Formula & Symmetry & Case & Method & Remark & Result \\
\hline
HgAgNi$_8$Hf$_2$ & P-4m2 & 1 + 1 superlattice & PET-OMat-S (machine-learned potential) & - & average volume per atom 13.3 Å^3/atom \\
NiY & P6$_3$/mmc & - & PBEsol & - & enthalpy of formation -0.33 eV per atom \\
ordered Hf$_{0.5}$Zr$_{0.5}$Ge$_2$ & C2/m & 2 + 2 superlattice & PET-MAD-S 1.6 (machine-learned potential) & - & K$_0$ 103 GPa \\
Co$_2$Ru$_3$Os$_3$Sc$_4$ & R-3m & 1 + 1 superlattice & LDA & - & average DOS within approximately ±0.4 eV of the Fermi level 1.090 states/eV per atom; spin polarisation in the vicinity of the Fermi level -3.15 %; maximum local spin moment 0.122 μ_B \\
YAsTe & Pnma & - & HSE06 & doubtful: it includes the strain energy of another functional's geometry & enthalpy of formation -1.35 eV per atom \\
MnMgSe$_2$ & P4/nmm & 2 + 2 superlattice & r2SCAN & not the ground state & density 4.822 g/cm^3; nearest-neighbor distance averaged over all atoms 2.729 Å; a-axis length 3.864 Å; unit cell dimension c 10.94 Å; mean interatomic distance between magnesium and its 6 nearest neighbouring atoms 2.735 Å; mean interatomic distance between manganese and its 6 nearest neighbouring atoms 2.732 Å \\
Al2SeSBrCl & Pm & 2 + 2 superlattice & TPSS & - & lowest photon energy hν with α ≥ 10 μm⁻¹ 4.661 eV; R at 589 nm 13.33 %; real part of the complex refractive index at 589 nm 2.150; extinction coefficient k at 589 nm 0.000; real part of the complex refractive index at 193 nm 2.333; extinction coefficient k at 193 nm 1.561 \\
SnInNb$_6$ & P-4m2 & 2 + 2 superlattice & PBEsol & - & theoretical band gap 0.00 eV \\
MgZnS2 & P3m1 & 3 + 3 superlattice & BLYP+U & - & electron effective mass m* 0.22 m₀ \\
ordered YSn$_{0.5}$Ge$_{0.5}$ & Amm2 & 3 + 3 superlattice & HSE06 & - & theoretical band gap 0.00 eV \\
GaInHf$_4$C$_2$ & P-3m1 & 3 + 3 superlattice & PET-MAD-S 1.6 (machine-learned potential) & - & K$_0$ 122 GPa \\
RuFeV$_2$ & P4/mmm & 1 + 1 superlattice & LDA & - & average volume per atom 12.1 Å^3/atom \\
Gd2Ir3Rh3C2 & R-3m & 1 + 1 superlattice & PET-OMat-S (machine-learned potential) & - & enthalpy of formation -0.37 eV per atom \\
Zn$_2$SiGeP$_2$Sb$_2$ & P1 & 3 + 3 superlattice & r2SCAN & - & enthalpy of formation -0.15 eV per atom \\
Ta$_2$CSeTe & - & 2D sheet, two layers, parallel, Te over Ta & LDA (VWN) & - & average DOS within approximately ±0.2 eV of the Fermi level 0.184 states/eV per atom \\
LaCuSi & P63/mmc & - & optB88-vdW & - & average DOS within approximately ±0.4 eV of the Fermi level 0.615 states/eV per atom \\